## substrate-free ZrO2 film with a thickness of 4 cation layers, cut parallel to the (001) plane of the polar Pca21 crystal, polar c axis, 1 O²⁻ moved from the negative face to the positive face per 1×2 surface supercell of 53 Å²
r²SCAN+rVV10 results
remark: not checked against measurements; it may have no barrier to the lower form; only metastable
⟨dM–O⟩ for μ_2-O at the positive polar surface: 1.99 Å
mean Bader partial charge on oxygen atoms bridging 2 cations at the face toward which the polarization points: -1.26 e
⟨dM–O⟩ for μ_3-O at the positive polar surface: 2.08 Å
mean Bader partial charge on oxygen atoms bridging 3 cations at the face toward which the polarization points: -1.28 e
⟨dM–O⟩ for μ_4-O at the positive polar surface: 2.25 Å
mean Bader partial charge on oxygen atoms bridging 4 cations at the face toward which the polarization points: -1.38 e